First-principles data

crystal & system & functional & remark & decadic logarithm of the uptake rate ratio r(Mo(110))/r(TiO2) at 550 °C \\
\hline
bare Mo(110) versus amorphous TiO2 with 4.1 OH per nm² & initial uptake of MoF6 with no inhibitor, precursor at 10 Pa & transition-state theory on optB88-vdW//r²SCAN+rVV10 (no better than guessing on published processes) & r2SCAN+rVV10 missed its lab check on sticking probabilities; first steps on ideal surfaces, not a film's selectivity; one patch of a glass that a learned potential made; this approach missed its lab check on selectivity; uptake on Mo(110) may be too high; uptake on TiO2 may be too high & 3.2 \\